Relaxed structures from a DFT study of an ordered monolayer of the thiol C11H24S (R-SH → RS* + H*, R = undecyl, H* on a surface anion) on bare wurtzite ZnO(10-10)

They can include metastable forms, forms that only their symmetry keeps from distorting, and reference structures, such as a clean host or a free molecule. Many lattices were held, and may come from another functional. Learned potentials proposed many of the starting structures, and made any amorphous part.

A slab (22 C, 48 H, 24 O, 2 S and 24 Zn atoms), relaxed in rev-vdW-DF2 with the first 24 atoms held:
120
Lattice="9.677 0 0 0 5.1962 0 0 0 42" pbc="T T F"
O 1.611 1.972 1
O 4.837 1.972 1
O 8.062 1.972 1
Zn 1.607 0.163 1.344
Zn 4.833 0.163 1.344
Zn 8.059 0.163 1.344
Zn 3.224 2.578 1.815
Zn 6.45 2.578 1.815
Zn 9.676 2.578 1.815
O 3.22 4.541 1.964
O 6.446 4.541 1.964
O 9.671 4.541 1.964
O 0.003 1.941 3.765
O 3.228 1.941 3.765
O 6.454 1.941 3.765
Zn -0.001 5.179 3.878
Zn 3.225 5.179 3.878
Zn 6.45 5.179 3.878
Zn 1.616 2.556 4.675
Zn 4.841 2.556 4.675
Zn 8.067 2.556 4.675
O 1.612 4.53 4.758
O 4.838 4.53 4.758
O 8.064 4.53 4.758
O 4.806 1.94 6.589
O 8.102 1.945 6.583
O 1.62 1.953 6.623
Zn 8.071 5.163 6.644
Zn 1.626 5.163 6.653
Zn 4.818 5.151 6.653
Zn 6.456 2.537 7.502
Zn 0.006 2.546 7.615
Zn 3.225 2.537 7.642
O 0.004 4.539 7.618
O 3.215 4.533 7.639
O 6.457 4.521 7.563
O 6.488 1.89 9.352
O 0.001 1.962 9.53
Zn 3.325 5.136 9.545
Zn 6.353 5.119 9.453
Zn 0.014 5.188 9.461
O 3.264 1.931 9.563
Zn 4.966 2.592 10.388
O 1.615 4.462 10.43
O 8.076 4.465 10.407
O 4.861 4.485 10.483
Zn 8.048 2.434 10.553
Zn 1.652 2.452 10.633
H 1.581 4.947 11.321
H 7.895 4.917 11.278
S 6.841 1.546 12.262
S 1.298 1.411 12.604
H 3.693 1.117 13.013
H 3.563 3.572 13.211
H 8.805 3.575 13.359
C 2.85 1.55 13.579
H 8.52 1.112 13.882
C 7.671 1.812 13.878
C 3.177 2.966 14.055
C 8.178 3.211 14.196
H 7.334 3.918 14.302
H 2.251 3.461 14.401
H 2.68 0.897 14.451
H 6.956 1.473 14.646
H 5.106 2.394 14.844
H 5.082 4.891 14.947
H 0.453 4.989 15.104
C 4.203 2.925 15.193
H 0.2 2.47 15.286
C 9.031 3.16 15.469
C 4.606 4.291 15.748
C 9.575 4.509 15.934
H 3.79 2.311 16.019
H 3.7 4.849 16.053
H 8.734 5.19 16.171
H 8.442 2.704 16.29
H 6.495 0.92 16.735
H 6.446 3.6 16.658
H 1.863 1.055 16.879
H 1.669 3.728 16.906
C 5.55 4.181 16.948
C 0.808 4.38 17.156
C 5.986 0.332 17.523
C 1.316 0.523 17.685
H 5.056 3.588 17.744
H 5.092 0.921 17.805
H 0.453 1.171 17.934
H 0.262 3.853 17.964
H 7.93 2.097 18.463
H 7.79 4.783 18.461
H 3.266 2.265 18.628
C 6.914 0.207 18.733
H 3.087 4.943 18.661
C 2.222 0.392 18.909
C 7.393 1.556 19.268
C 2.719 1.737 19.435
H 6.517 2.186 19.516
H 6.394 4.85 19.54
H 1.85 2.38 19.673
H 1.676 5.058 19.715
H 9.341 3.316 20.174
H 9.174 0.81 20.254
H 4.498 0.997 20.429
H 4.633 3.513 20.366
C 8.302 1.45 20.493
C 3.619 1.629 20.666
C 8.794 2.81 20.992
C 4.094 2.989 21.179
H 7.923 3.454 21.213
H 7.763 0.931 21.31
H 3.214 3.618 21.409
H 3.078 1.1 21.475
H 0.9 2.089 22.026
H 5.883 2.272 22.204
C 0.012 2.713 22.226
C 4.993 2.891 22.411
H 0.365 3.705 22.551
H 5.342 3.883 22.739
H 9.148 2.256 23.072
H 4.456 2.427 23.255

A slab (11 C, 24 H, 16 O, 1 S and 16 Zn atoms), relaxed in rev-vdW-DF2 with the first 16 atoms held:
68
Lattice="6.4513 0 0 0 5.1962 0 0 0 42" pbc="T T F"
O 1.611 1.972 1
O 4.837 1.972 1
Zn 1.607 0.163 1.344
Zn 4.833 0.163 1.344
Zn 3.224 2.578 1.815
Zn 6.45 2.578 1.815
O 3.22 4.541 1.964
O 6.446 4.541 1.964
O 0.003 1.941 3.765
O 3.228 1.941 3.765
Zn 3.225 5.179 3.878
Zn 6.45 5.179 3.878
Zn 1.616 2.556 4.675
Zn 4.841 2.556 4.675
O 1.612 4.53 4.758
O 4.838 4.53 4.758
O 1.558 1.949 6.597
O 4.895 1.942 6.592
Zn 1.587 5.164 6.657
Zn 4.875 5.154 6.65
Zn 3.229 2.541 7.467
O 3.227 4.523 7.539
Zn 6.447 2.542 7.686
O 0.01 4.541 7.679
O 3.233 1.895 9.304
Zn 3.355 5.126 9.41
Zn 6.339 5.151 9.578
O 6.431 1.958 9.653
O 1.642 4.496 10.409
Zn 1.703 2.422 10.469
Zn 4.691 2.579 10.545
O 4.803 4.501 10.505
H 1.753 4.867 11.312
S 3.088 1.871 12.296
H 0.657 3.577 12.755
H 3.109 4.189 13.032
C 2.693 3.255 13.445
C 1.194 3.376 13.705
H 5.34 4.964 13.944
H 0.801 2.408 14.067
H 1.31 0.235 14.362
H 3.226 3.048 14.387
C 0.859 4.482 14.708
C 5.807 4.667 14.905
H 5.354 3.692 15.177
H 3.473 0.959 15.3
H 5.9 1.481 15.7
H 1.334 4.254 15.681
C 5.472 0.499 15.984
C 3.976 0.657 16.24
H 3.545 4.869 16.509
H 1.696 2.195 16.625
H 5.976 0.216 16.928
H 4.132 2.636 17.102
C 3.661 1.663 17.347
C 2.166 1.87 17.573
H 1.696 0.899 17.82
H 6.358 3.41 17.877
H 4.136 1.331 18.291
H 2.33 3.849 18.435
C 1.841 2.883 18.671
C 0.338 3.102 18.848
H 6.31 2.136 19.093
H 2.283 2.546 19.63
H 0.437 5.112 19.69
C 6.438 4.132 19.919
H 5.348 4.274 20
H 0.359 3.82 20.908

A slab (11 C, 24 H, 16 O, 1 S and 16 Zn atoms), relaxed in rev-vdW-DF2 with the first 16 atoms held:
68
Lattice="6.4513 0 0 0 5.1962 0 0 0 42" pbc="T T F"
O 1.611 1.972 1
O 4.837 1.972 1
Zn 1.607 0.163 1.344
Zn 4.833 0.163 1.344
Zn 3.224 2.578 1.815
Zn 6.45 2.578 1.815
O 3.22 4.541 1.964
O 6.446 4.541 1.964
O 0.003 1.941 3.765
O 3.228 1.941 3.765
Zn 3.225 5.179 3.878
Zn 6.45 5.179 3.878
Zn 1.616 2.556 4.675
Zn 4.841 2.556 4.675
O 1.612 4.53 4.758
O 4.838 4.53 4.758
O 1.621 1.946 6.605
O 4.838 1.935 6.583
Zn 4.839 5.149 6.656
Zn 1.619 5.155 6.656
Zn 3.249 2.546 7.574
Zn 6.436 2.544 7.558
O 0.001 4.532 7.607
O 3.231 4.534 7.619
O 3.262 1.93 9.487
O 6.422 1.922 9.459
Zn 0.061 5.143 9.511
Zn 3.174 5.147 9.524
Zn 1.605 2.681 10.149
O 4.842 4.435 10.406
O 1.614 4.533 10.484
Zn 4.848 2.444 10.639
H 4.893 4.931 11.299
S 5.084 1.336 12.579
H 2.686 0.858 12.659
H 2.696 3.357 12.756
C 3.4 1.379 13.322
C 2.912 2.779 13.679
H 0.873 2.142 14.049
H 0.83 4.649 14.022
H 3.486 0.767 14.236
H 3.719 3.328 14.198
C 1.662 2.721 14.56
C 1.109 4.093 14.938
H 5.511 0.739 15.399
H 5.555 3.415 15.358
H 1.901 4.69 15.434
H 1.903 2.16 15.484
C 6.35 3.997 15.865
C 5.797 0.157 16.296
H 3.716 1.945 16.723
H 0.149 0.743 16.784
H 0.17 3.41 16.764
H 3.818 4.62 16.776
C 4.606 0.046 17.246
C 4.016 1.399 17.639
H 1.971 3.209 18.041
H 2.029 0.681 18.113
H 4.802 2.02 18.108
H 4.913 4.693 18.158
C 2.819 1.299 18.583
C 2.237 2.66 18.964
H 0.217 1.962 19.399
H 3.118 0.758 19.502
H 3.02 3.266 19.457
C 1.014 2.559 19.874
H 0.596 3.551 20.107
H 1.269 2.068 20.827

A slab (11 C, 24 H, 16 O, 1 S and 16 Zn atoms), relaxed in rev-vdW-DF2 with the first 16 atoms held:
68
Lattice="6.4513 0 0 0 5.1962 0 0 0 42" pbc="T T F"
O 1.611 1.972 1
O 4.837 1.972 1
Zn 1.607 0.163 1.344
Zn 4.833 0.163 1.344
Zn 3.224 2.578 1.815
Zn 6.45 2.578 1.815
O 3.22 4.541 1.964
O 6.446 4.541 1.964
O 0.003 1.941 3.765
O 3.228 1.941 3.765
Zn 3.225 5.179 3.878
Zn 6.45 5.179 3.878
Zn 1.616 2.556 4.675
Zn 4.841 2.556 4.675
O 1.612 4.53 4.758
O 4.838 4.53 4.758
O 1.667 1.941 6.598
O 4.78 1.947 6.589
Zn 1.643 5.152 6.653
Zn 4.812 5.165 6.653
Zn 6.447 2.54 7.464
O 6.445 4.521 7.542
Zn 3.227 2.538 7.685
O 3.237 4.536 7.674
O 6.416 1.886 9.298
Zn 0.108 5.125 9.417
Zn 3.113 5.147 9.569
O 3.232 1.949 9.656
Zn 1.478 2.528 10.494
Zn 4.937 2.453 10.516
O 1.574 4.461 10.458
O 4.849 4.513 10.453
H 4.926 4.856 11.368
S 6.411 1.978 12.313
H 0.337 4.361 12.551
C 0.255 3.528 13.265
H 2.334 2.96 13.41
H 2.287 0.208 13.656
H 5.848 3.703 13.933
C 1.556 3.415 14.055
C 2.06 4.776 14.54
H 4.221 1.339 14.872
H 1.424 2.723 14.908
H 4.054 4.036 14.924
H 1.255 0.109 15.086
C 3.294 4.662 15.432
C 3.912 0.814 15.798
H 5.894 0.081 16.25
H 3.141 1.455 16.27
H 5.993 2.61 16.258
H 3.032 4.113 16.358
C 5.109 0.691 16.738
C 5.697 2.036 17.158
H 4.811 0.126 17.642
H 1.249 1.34 17.579
H 4.912 2.64 17.653
H 1.227 3.882 17.695
C 0.446 1.904 18.094
C 0.997 3.246 18.573
H 3.029 2.58 18.872
H 0.162 1.29 18.971
H 0.21 3.786 19.135
H 3.015 5.121 19.065
C 2.246 3.114 19.444
C 2.787 4.461 19.919
H 2.02 2.473 20.315
H 3.709 4.346 20.512
H 2.048 4.985 20.547
